| Compound | Case | Method | Result |
|---|---|---|---|
| bare CoSi2(111), ending in a Si-Co-Si trilayer | recoil ejection of Si from the surface, kick along the outward normal to the Si atom, which has 3 Si-Si and 3 Si-Co bonds to the surface and is outermost, 1.10 nm² cell at 0 K, one trajectory after a recoil of 6.962 eV | r²SCAN molecular dynamics | magnetic moment within the Si's atomic spheres (at 7.9 fs) 0.00 μB; magnetic moment within the Si's atomic spheres (at 16.46 fs) 0.00 μB; magnetic moment within the Si's atomic spheres (at 24.56 fs) 0.00 μB; magnetic moment within the Si's atomic spheres (at 36.2 fs) 0.00 μB; magnetic moment within the Si's atomic spheres (at 50.89 fs) 0.48 μB; magnetic moment within the Si's atomic spheres (at 66.29 fs) 0.52 μB |
| clean Si₀.₅Ge₀.₅(100)-p(2×2) surface with buckled dimers | recoil ejection of Si from the surface, kick along the outward normal to the Si atom, which has 3 Si-Ge and 1 Si-Si bonds to the surface and lies 1.55 Å below the highest atom, 1.22 nm² cell at 0 K, one trajectory after a recoil of 9.686 eV | r²SCAN molecular dynamics | magnetic moment within the Si's atomic spheres (at 6.72 fs) 0.00 μB; magnetic moment within the Si's atomic spheres (at 14.07 fs) 0.00 μB; magnetic moment within the Si's atomic spheres (at 20.79 fs) 0.00 μB; magnetic moment within the Si's atomic spheres (at 29.3 fs) 0.03 μB; magnetic moment within the Si's atomic spheres (at 38.2 fs) 0.02 μB; magnetic moment within the Si's atomic spheres (at 49.73 fs) 0.20 μB |